Crystal, Symmetry, System, Method, Remark, Surface formation energy [J/m²]
Ra3BiBO3, No. 160, (01-15)-oriented surface, r2SCAN+rVV10, may be polar, 0.70
Al(CN)3, No. 225, (100)-oriented surface, r2SCAN+rVV10, -, 0.56
La3IrIn, No. 221, (100)-oriented surface, GGA-PBE, -, 0.56
SrCuBi, P63/mmc, (10-13) surface, r2SCAN+rVV10, -, 0.93
PtCu, No. 221, (210)-oriented surface, r²SCAN, -, 1.96
K2CaRuH6, No. 225, "(111)-oriented surface, terminated at a different atomic plane", r2SCAN+rVV10, may be polar, 1.18
D022 NbNi3, -, "(112)-oriented surface, NSP calculation", r2SCAN+rVV10, -, 2.73
δ3-MoN, -, (10-10)-oriented surface, r2SCAN+rVV10, -, 2.68
HfSi2, No. 65, (151)-oriented surface, r²SCAN, -, 1.41
CaOsSi3, I4mm, (103) surface, r²SCAN, -, 1.46
Ba5Pd3H2, No. 12, (40-1)-oriented surface, r²SCAN, -, 0.37
pyrite-type NiS2, -, "(100)-oriented surface, NSP calculation", GGA-PBE, -, 0.18